DFT results

BLYP gives Ag₂Sb₂Se₃S₃ in No. 8 (remark: doubtful: it includes the strain energy of another functional's geometry) a mixing energy relative to AgSbSe₃ and AgSbS₃ in the Cmcm structure of 9.584 meV per atom.